r2SCAN + a Boltzmann size-effect model predicts that Rh<sub>2</sub>CaGe<sub>2</sub> in I4/mmm ((111) top surface, current in that plane and perpendicular to [1-10], single crystal with fully diffuse surfaces) (remark: not checked against measurements; its bulk resistivity comes from a calculation that missed its lab check) has a ρ(295 K) of a square wire, w = h = 5 nm of 34.5 μΩ cm, a ρ(295 K) of a square wire, w = h = 10 nm of 21.7 μΩ cm and a ρ(295 K) of a square wire, w = h = 20 nm of 15.3 μΩ cm.
r2SCAN + a Boltzmann size-effect model predicts that Pd<sub>2</sub>B in Pnnm ((100) top surface, current along [001], single crystal with fully diffuse surfaces) (remark: not checked against measurements; its bulk resistivity comes from a calculation that missed its lab check) has a ρ(295 K) of a square wire, w = h = 5 nm of 84.7 μΩ cm, a ρ(295 K) of a square wire, w = h = 10 nm of 52.9 μΩ cm and a ρ(295 K) of a square wire, w = h = 20 nm of 37.0 μΩ cm.